Simulation summary

1. tetragonal Zr8Cu2FeNi (space group P422, No. 89): r2SCAN+rVV10 electronic DOS in a window of about ±0.4 eV centered on the Fermi energy 1.153 states/eV per atom, ΔH_mix relative to Zr4CuNi (I422) and Zr4CuFe (I422) 0.026 meV atom⁻¹
2. trigonal Ba2Ca7 (space group P-31m, No. 162): GGA-PBEsol electronic DOS in a window of about ±0.2 eV centered on the Fermi energy 1.312 states/eV per atom
3. monoclinic MgCd3SSe3 (space group Pm, No. 6), In replacing Cd (InCd) (site 1 of 3), doped with 8.33% indium: MS1 calculated largest E_g near the Fermi energy 1.479 eV, calculated gap between the highest occupied and lowest unoccupied levels 0.000 eV
4. triclinic SrCaMg4Al4N8 (space group P1, No. 1): GGA-PBEsol formation enthalpy -1.2 eV/atom
5. Ga6P3As2Sb (space group Pmm2), neutral Ga vacancy (site 1 of 6), 24-atom cell: HSE (remark: doubtful) net spin magnetic moment per cell 0.500 μB, maximum site-projected spin moment 0.063 μB
6. tetragonal Ru2Ni3CuAl6 (space group P4mm, No. 99), neutral Ru-site vacancy (VRu) (site 1 of 2), supercell size: 48 atoms, reference: pure elements: AM05 (remark: doubtful: it includes the strain energy of another functional's geometry) formation energy E_f 1.5 eV
7. purple plague (AuAl2) (space group Fm-3m, No. 225): r2SCAN+SOC (remark: doubtful) electronic DOS in a window of about ±0.4 eV centered on the Fermi energy 0.303 states/eV per atom
8. tetragonal TaPd (space group P4/nmm, No. 129), Gd replacing Ta (GdTa), 1 of 16 replaced: GGA-PBEsol electronic DOS in a window of about ±0.4 eV centered on the Fermi energy 0.534 states/eV per atom, electron spin polarization in an energy window around E_F -0.11 %, net spin magnetic moment per cell 6.998 μB, maximum site-projected spin moment 6.905 μB
9. PtFeO2, (11-20) slab, roughly 8 angstroms thick, using the ordered phase's crystallographic axes, outermost iron atoms replaced by cobalt: r²SCAN maximum site-projected spin moment 3.755 μB
10. tetragonal Nb3Al2 (space group P4/mbm, No. 127): GGA-PBEsol electronic DOS in a window of about ±0.2 eV centered on the Fermi energy 0.403 states/eV per atom, polycrystalline shear modulus in the Voigt-Reuss-Hill approximation 101.7 GPa, Hill Young's modulus E_H 253.5 GPa, elastic tensor component C11 283.1 GPa, elastic tensor component C12 116.5 GPa, elastic tensor component C13 110.0 GPa
11. hexagonal CaYS2 (space group P63/mmc, No. 194): r2SCAN+D3(BJ)-ATM formation enthalpy -2.4 eV/atom
12. triclinic Ta6WC7 (space group P-1, No. 2), neutral C-site vacancy (VC) (site 2 of 4), supercell size: 42 atoms, reference: pure elements: HSE (remark: doubtful: it includes the strain energy of another functional's geometry) formation energy E_f 0.5 eV
13. orthorhombic Fe2IrZn (space group Cmmm, No. 65), neutral Ir on the Zn site (IrZn), calculated in a cell of 32 atoms: GGA-PBEsol electronic DOS in a window of about ±0.4 eV centered on the Fermi energy 0.940 states/eV per atom, electron spin polarization in an energy window around E_F -15.05 %, net spin magnetic moment per cell 38.72 μB, maximum site-projected spin moment 2.370 μB
14. orthorhombic Ba2SrAg (space group Pnma, No. 62): vdW-DF-cx (remark: doubtful: it includes the strain energy of another functional's geometry) formation enthalpy -0.1 eV/atom
15. (10-11)-oriented rhombohedral Pd8AuSn6 surface (space group R-3, No. 148), 12.4-Å-thick slab: GGA-PBEsol E_surf 1.2 J/m2
16. monoclinic BaSrY2F10 (space group C2/m, No. 12): HSE (remark: doubtful: the cells may differ in a second way, such as a distortion that only some of them made, so their differences needn't come from the stated change) ΔH_mix relative to SrYF5 (Immm) and BaYF5 (Immm) -6.848 meV atom⁻¹
17. monoclinic Ag5Al7 (space group Pm, No. 6), Au replacing Ag (AuAg) (site 1 of 4), 1 of 10 replaced: r²SCAN ΔE_sub -0.6 eV
18. trigonal Zr2Ta2Se7S (space group P3m1, No. 156), two widely spaced dopants: rVV10 electronic DOS in a window of about ±0.4 eV centered on the Fermi energy 0.394 states/eV per atom, pair interaction energy (negative = attractive) -0.128 eV
19. (10-10)-oriented hexagonal ZrNi2Si surface (space group P63/mmc, No. 194), 3.4-Å-thick slab: r²SCAN E_surf 2.7 J/m2
20. trigonal SnGeTe3 (space group P-31m, No. 162): r2SCAN+rVV10 volume 32 A^3/atom
21. Ni2AgCuAl6 (space group P3m1), neutral Al vacancy (next to 1 Ag, 6 Al and 4 Ni), 40-atom cell: HISS electronic DOS in a window of about ±0.4 eV centered on the Fermi energy 0.161 states/eV per atom
22. orthorhombic ZrAuAl2 (space group Cmcm, No. 63): PET-OMat-S (machine-learned potential) polycrystalline shear modulus in the Voigt-Reuss-Hill approximation 51.64 GPa, Hill Young's modulus E_H 135.3 GPa, Poisson's ratio (Hill) 0.309, speed of sound (longitudinal, polycrystalline) 4.874 km/s, v_t (polycrystal) 2.560 km/s, Debye temperature (elastic) 325.1 K
23. Zr4CuAs (space group P4/mcc), (101) surface, 4.1 Å film: r²SCAN E_surf 1.6 J/m2
24. tetragonal Y2PdGa (space group P4/mmm, No. 123), Ge replacing Ga (GeGa), 1 of 8 replaced: r²SCAN lattice constant a 3.503 Å, cell parameter along the c axis 7.218 Å, average distance from the dopant site to its 8 nearest neighbors 3.075 Å, relative change in mean atomic volume -0.026 %
25. (010)-oriented monoclinic Cs2SnZn2Te4 surface (space group C2/m, No. 12), 9.0-Å-thick slab: vdW-DF3-opt1 CBM depth below vacuum 3.1 eV
26. hexagonal YHf3N4 (space group P63/mmc, No. 194), neutral Hf-site vacancy (VHf) (site 2 of 2), calculated in a cell of 48 atoms: vdW-DF2 electronic DOS in a window of about ±0.4 eV centered on the Fermi energy 0.259 states/eV per atom
27. cubic Fe7Rh (space group Im-3m, No. 229), neutral Fe-site vacancy (VFe) (next to 8 Fe), calculated in a cell of 32 atoms: r²SCAN electronic DOS in a window of about ±0.4 eV centered on the Fermi energy 0.617 states/eV per atom, electron spin polarization in an energy window around E_F -57.02 %, net spin magnetic moment per cell 78.56 μB, maximum site-projected spin moment 3.076 μB
28. monoclinic gallium(III) selenide (space group C2/m, No. 12): r2SCAN+D3(BJ) (remark: doubtful) conduction-band effective mass 0.18 m_e
29. monoclinic KTlS3 (space group Cc, No. 9), Te replacing S (TeS) (next to 2 S), 1 of 18 replaced: HSE (remark: doubtful: it includes the strain energy of another functional's geometry) ΔE_sub 0.0 eV
30. rhombohedral Ga3B2P5 (space group R3m, No. 160): HSE calculated largest E_g near the Fermi energy 1.371 eV, calculated gap between the highest occupied and lowest unoccupied levels 1.371 eV
31. monoclinic WGaSe4 (space group C2/m, No. 12): DFT-LDA volume 21 A^3/atom
32. (100)-oriented tetragonal YPdAs2 surface (space group P4/nmm, No. 129), 12.0-Å-thick slab: r²SCAN calculated E_g 0.0 eV